DD-PBE0 on HSE06 geometries predicts that a zinc–calcium defect pair (Zn_{Ga}–Ca_{Ga}) in α-GaN (charge -1, spin 1/2, about Cs symmetry, nucleus: Ga with 4 N at 1.92 to 1.94 Å, 1.92 Å from the atom with the most spin, mean of 2 alike) (remark: the isotropic part lacks core polarization) has an A_iso(⁶⁹Ga) of -91.6 MHz and a b(⁶⁹Ga) (axial hf term, A∥ = a + 2b) of 1.20 MHz.